Computed values

| crystal | system | theory | remark | mean out-of-plane polar cation-anion offset in the bulk [Å] |
|---|---|---|---|---|
| shorted KNbO3 FeCAP (P4mm phase, (001) orientation) with LaO-terminated LaNiO3(001) on both sides | 17 cation planes thick, ending in NbO2, cubic perovskite LaNiO3 strained to fit the film, started as one domain, polarity named as it started | r2SCAN+rVV10 | not checked against measurements | 0.14 |